Simulation summary

clean Ru(0001) vs. a-Si3N4 bearing 4.3 NH2/nm² and 4.3 NH/nm², initial uptake of bis(ethylcyclopentadienyl)ruthenium after the inhibitor chlorotrimethylsilane (100 Pa; a full layer wherever it stays), 10 Pa precursor partial pressure; transition-state theory on optB88-vdW//r²SCAN+rVV10 (no better than guessing on published processes) (remark: r2SCAN+rVV10 missed its lab check on sticking probabilities; first steps on ideal surfaces, not a film's selectivity; one patch of a glass that a learned potential made; the slab has a lower form; this approach missed its lab check on selectivity; uptake on Ru(0001) may be too high; uptake on Si3N4 is rough); log10 uptake rate on Ru(0001) minus log10 uptake rate on Si3N4 at 150 °C 20.4; log10 uptake rate on Ru(0001) minus log10 uptake rate on Si3N4 at 250 °C 17.5